Simulation summary

## monoclinic zirconium oxide in No. 14, Ti atom occupying a Zr lattice site neighboring the O self-interstitial, charge -1, spin 1/2, about C1 symmetry, nucleus: O with 3 Zr at 2.06 to 2.12 Å, 4.46 Å from the atom with the most spin
r²SCAN on HSE06 geometries results
remark: this charge is never the stable one; in a test radical the isotropic part was over 25% off the all-electron value
¹⁷O hyperfine coupling (A_xx + A_yy + A_zz)/3: -6.92 MHz
¹⁷O dipolar hyperfine coupling T (A∥ = a_iso + 2T): -3.94 MHz

## theta-Al2O3 in C2/m, interstitial H next to interstitial H, charge -1, spin 1/2, about C1 symmetry, nucleus: O with 1 H at 1.50 Å and 3 Al at 1.84 to 1.92 Å, 1.5 Å from the atom with the most spin
r²SCAN on HSE06 geometries results
remark: this charge is never the stable one; in a test radical the isotropic part was over 25% off the all-electron value
¹⁷O hyperfine coupling (A_xx + A_yy + A_zz)/3: -144 MHz
¹⁷O dipolar hyperfine coupling T (A∥ = a_iso + 2T): -37.4 MHz

## baddeleyite-type hafnium dioxide, Os atom occupying a Hf lattice site, charge +1, spin 3/2, about C1 symmetry, nucleus: O with 1 Os at 1.89 Å and 2 Hf at 2.11 to 2.20 Å, 1.89 Å from the atom with the most spin
PBEsol on HSE06 geometries results
¹⁷O hyperfine coupling (A_xx + A_yy + A_zz)/3: -2.76 MHz
¹⁷O dipolar hyperfine coupling T (A∥ = a_iso + 2T): 5.41 MHz
¹⁷O quadrupole coupling constant: -3.79 MHz
Voronoi spin population of the atom: 0.213 electrons

## beta-gallia in No. 12, Cl atom occupying an O lattice site neighboring a Fe atom occupying a Ga lattice site, charge +1, spin 5/2, on the O site with 3 Ga at a mean 1.91 Å and the Ga site with 6 O at a mean 2.00 Å, about C1 symmetry, nucleus: O with 2 Ga at 1.84 to 1.85 Å and 1 Fe at 1.93 Å, 1.93 Å from the atom with the most spin
r²SCAN on HSE06 geometries results
remark: in a test radical the isotropic part was over 25% off the all-electron value
¹⁷O hyperfine coupling (A_xx + A_yy + A_zz)/3: -18.0 MHz
¹⁷O dipolar hyperfine coupling T (A∥ = a_iso + 2T): 1.94 MHz

## ordered Hf₀.₅Zr₀.₅O₂ in No. 7, Rh atom occupying a Hf lattice site, polar orthorhombic phase, Hf and Zr in alternate (001) planes, charge 0, spin 1/2, about C1 symmetry, nucleus: O with 1 Hf at 2.02 Å and 2 Zr at 2.02 to 2.13 Å, 2.81 Å from the atom with the most spin
PBEsol on HSE06 geometries results
¹⁷O hyperfine coupling (A_xx + A_yy + A_zz)/3: -6.41 MHz
¹⁷O dipolar hyperfine coupling T (A∥ = a_iso + 2T): -2.90 MHz
Voronoi spin population of the atom: 0.020 electrons

## cubic yttrium(III) oxide in No. 206, Sn atom occupying an Y lattice site, charge -2, spin 1/2, on the Y site with 6 O at a mean 2.28 Å, about C3 symmetry, nucleus: O with 3 Y at 2.18 to 2.29 Å and 1 Sn at 2.39 Å, 2.39 Å from the atom with the most spin, mean of 3 alike
PBEsol on HSE06 geometries results
remark: this charge is never the stable one
¹⁷O hyperfine coupling (A_xx + A_yy + A_zz)/3: -1.22 MHz
¹⁷O dipolar hyperfine coupling T (A∥ = a_iso + 2T): -3.50 MHz
¹⁷O quadrupole coupling constant: -1.68 MHz
Voronoi spin population of the atom: 0.033 electrons